Within r2SCAN, orthorhombic BeNNa [No. 62] is found to have an E_form of -0.71 eV atom⁻¹.
Within r2SCAN, AgO [R-3] is found to have an E_form of -0.12 eV atom⁻¹. In the lab, Ag2O2 (P21/c) shows a formation enthalpy of -5.8 kcal/mol, or -0.0629 eV/atom (298 K).